{"formula": "Cr (110)/SiO2 (001) (α-cristobalite structure)", "xc": "r²SCAN+rVV10 with HSE06 band edges", "barrier height Φ_Bn [eV]": 3.08, "lab value": "Cr on SiO2 (amorphous): Schottky barrier for electrons 3.28 eV (film, SiO2 electron affinity taken as 0.9 eV, C-V)"}
{"formula": "KMgF3 (100)/MgF2 (110) heterointerface", "xc": "r²SCAN+rVV10 with HSE06 band edges", "valence band offset (film relative to the substrate) [eV]": -0.224, "conduction band offset (film relative to the substrate) [eV]": -0.0581}
{"formula": "BaSiO3 (001) on a Bi2O2Se (112) substrate", "xc": "r²SCAN+rVV10", "ideal work of separation [J m-2]": 0.853, "shortest nearest-neighbor distance across the interface [Å]": 2.35, "interfacial dipole [eV]": -1.25}
{"formula": "HfB2/ZnS (110)", "xc": "DFT (r2SCAN)", "interface energy E_int [J m-2]": 1.40}
{"formula": "KF (100) on a SrCN2 (01-12) substrate", "xc": "r²SCAN+rVV10", "ideal work of separation [J m-2]": 0.397, "shortest nearest-neighbor distance across the interface [Å]": 2.55, "interfacial dipole [eV]": -1.28}
{"formula": "Ge (111)/CaO (100) heterointerface", "xc": "r²SCAN+rVV10 with HSE06 band edges", "valence band offset (film relative to the substrate) [eV]": 3.47, "conduction band offset (film relative to the substrate) [eV]": -1.17}
{"formula": "Fm-3m RbF(100) on Pbca PdS2(001)", "xc": "r²SCAN+rVV10", "ideal work of separation [J m-2]": 0.268, "shortest nearest-neighbor distance across the interface [Å]": 3.21, "interfacial dipole [eV]": -0.355}
{"formula": "RuO2 (101) on a Nb2Se (001) substrate", "xc": "r²SCAN+rVV10", "ideal work of separation [J m-2]": 2.04, "shortest nearest-neighbor distance across the interface [Å]": 1.94, "Φ(film) − Φ(substrate) [eV]": 1.76}
{"formula": "Al (111)/cubic ZnS (111)B Schottky contact, fit 3", "xc": "r²SCAN+rVV10 with HSE06 band edges", "remark": "this method failed a lab check: a barrier's change between two metals on one substrate", "barrier height Φ_Bn [eV]": 1.35, "barrier height Φ_Bp [eV]": 2.05, "lab value": "Al on ZnS: Schottky barrier for electrons 0.8 eV (300 K)"}
{"formula": "LaNi2 (100) on an AlN (11-20) substrate", "xc": "r²SCAN+rVV10", "shortest nearest-neighbor distance across the interface [Å]": 1.90, "interfacial dipole [eV]": -0.627}
{"formula": "Ge/Si on Si0.5Ge0.5(001)", "xc": "HSE06 + spin-orbit coupling", "conduction band offset (second layer relative to the first layer) [eV]": -0.674, "valence band offset (first layer relative to the second layer) [eV]": 0.785, "calculated energy gap of the first layer [eV]": 0.681, "calculated energy gap of the second layer [eV]": 0.793, "lab value": "the interface of Ge with Si: valence band offset 0.78 eV (in size, unstrained, derived from SiGe alloy core levels assumed as reference, spatially resolved EELS); the interface of Si with Ge: conduction band offset 0.15 eV (in size, n-N isotype heterojunction, C-V intercept)"}
{"formula": "Rh2P (100) on a MgO (100) substrate", "xc": "r²SCAN+rVV10", "remark": "this method failed a lab check: work of separation", "ideal work of separation [J m-2]": 1.43}
{"formula": "Fm-3m Cu(110) on P42/nmc ZrO2(101), fit 2", "xc": "r²SCAN+rVV10", "shortest nearest-neighbor distance across the interface [Å]": 2.00, "interfacial dipole [eV]": 0.593}
{"formula": "MgCl2 (0001) on a c-BN (110) substrate", "xc": "r²SCAN+rVV10", "ideal work of separation [J m-2]": 0.233, "shortest nearest-neighbor distance across the interface [Å]": 3.31, "interfacial dipole [eV]": -0.00665}
{"formula": "Hf6PtAlSb", "sg": "P-6", "case": "partner: Mg(0001)", "xc": "r²SCAN+rVV10", "work of adhesion to Mg(0001) (r2SCAN+rVV10) [J m-2]": 2.33, "r2SCAN+rVV10 wetting ratio with Mg(0001)": 1.64}
{"formula": "MoAl3", "sg": "Immm", "xc": "DFT (r2SCAN)", "bulk modulus B [GPa]": 148}
{"formula": "Im-3m Ta(100) on P63/mmc PtSn(10-11), fit 4", "xc": "r²SCAN+rVV10", "ideal work of separation [J m-2]": 4.27, "shortest nearest-neighbor distance across the interface [Å]": 2.61, "Φ(film) − Φ(substrate) [eV]": -0.911}
{"formula": "PdCoO2 (01-15)/PtO2 (110) Schottky contact", "xc": "r²SCAN+rVV10 with HSE06 band edges", "remark": "this method failed a lab check: a barrier's change between two metals on one substrate", "barrier height Φ_Bn [eV]": 0.929, "barrier height Φ_Bp [eV]": 1.18}
{"formula": "P6/mmm ZrB2(11-20) on F-43m GaP(100), fit 2", "xc": "r²SCAN+rVV10", "remark": "this method failed a lab check: work of separation", "ideal work of separation [J m-2]": 2.56}
{"formula": "Cu (100) on an Al6Ge5 (11-20) substrate", "xc": "r²SCAN+rVV10", "shortest nearest-neighbor distance across the interface [Å]": 2.39, "interfacial dipole [eV]": 0.0176}
{"formula": "tetragonal Zr3P", "sg": "P42/n", "xc": "DFT (r2SCAN)", "mass density [g/cm^3]": 6.41, "energy relative to competing phases [meV/atom]": -49, "atomization energy per atom [eV atom⁻¹]": 6.06, "DOS at E_F [per eV per atom]": 0.72}
{"formula": "hexagonal MoS2 (0001)/Si (110) heterointerface, fit 4", "xc": "r²SCAN+rVV10 with HSE06 band edges", "valence band offset (film relative to the substrate) [eV]": -0.0103, "conduction band offset (film relative to the substrate) [eV]": 0.320}
{"formula": "tetragonal NiZnAl2", "sg": "P42/mnm", "xc": "DFT (r2SCAN)", "first-step aluminum uptake by weight of starting material [%]": 15.2}
{"formula": "Fm-3m Au(100) on I4/mmm Pt2Si(101)", "xc": "r²SCAN+rVV10", "ideal work of separation [J m-2]": 2.27, "shortest nearest-neighbor distance across the interface [Å]": 2.57, "Φ(film) − Φ(substrate) [eV]": 0.0639}